First-principles data

| Compound | Space group | System | Theory | Remark | Surface energy per unit area [J m⁻²] |
|---|---|---|---|---|---|
| BaAl2Sb2O7 | R32 | (01-12) surface | r2SCAN | - | 0.87 |
| CuSb2F12 | P-1 | (101) surface | r²SCAN+rVV10 | - | 0.24 |
| YPt2Zn4 | P42/mnm | (110) surface | r2SCAN | - | 1.19 |
| barium bismuth oxide Ba5Bi2O2 | P4/mmm | (210) surface | r²SCAN+rVV10 | - | 0.61 |
| orthorhombic perovskite TbRhO3 | - | (111) surface | r²SCAN+U | may be polar | 2.02 |
| CsTa(PO4)2 | P-3 | (0001) surface | r²SCAN+rVV10 | - | 0.35 |
| intermetallic Fe6Ga | C2/m | (11-2) surface | r2SCAN | - | 2.28 |
| iron cobalt germanide Fe2Co2Ge | R-3m | (01-18) surface | r2SCAN | - | 2.19 |
| Na2SiP2 | Ibam | (130) surface | r²SCAN+rVV10 | - | 0.53 |
| C15b Laves phase CaMgNi4 | - | (100) surface | r2SCAN | - | 1.55 |
| nickeline (NiAs) | P6_3/mmc | (11-22) surface, non-spin-polarized | r2SCAN | - | 0.95 |
| Dy4HgS2 | Cmcm | (023) surface | r2SCAN | - | 1.04 |
| Pd3Cu5 | Im-3m | (211) surface | r2SCAN | - | 1.76 |
| niobium sulfide Nb3S4 | P6_3/m | (11-20) surface | r2SCAN | - | 0.92 |
| perovskite ErNiO3 | Pnma | (11-3) surface | r2SCAN | - | 1.55 |
| lanthanum platinum silicide LaPt3Si | P4mm | (111) surface | r2SCAN | - | 1.16 |
| bayerite Al(OH)3 | P2_1/c | (100) surface | r²SCAN+rVV10 | - | 0.41 |
| rhodium indium arsenide Rh4InAs3 | Imm2 | (100) surface | r2SCAN | - | 1.28 |
| As2Cl | C2/m | (001) surface | r²SCAN+rVV10 | - | 0.16 |
| barium ruthenium oxide Ba2Ru2O7 | Ima2 | (001) surface | r2SCAN | may be polar | 0.64 |
| neodymium cobalt boride NdCo12B6 | R-3m | (10-11) surface | r2SCAN | - | 2.52 |
| strontium rhenium oxide SrReO4 | Pbcn | (001) surface | r2SCAN | perhaps lowered by a distortion | 0.57 |
| yttrium aluminum nitride YAl3N4 | Cm | (11-1) surface | r2SCAN | - | 1.44 |
| intermetallic ZrRhSn | P-62c | (10-11) surface | r2SCAN | - | 1.54 |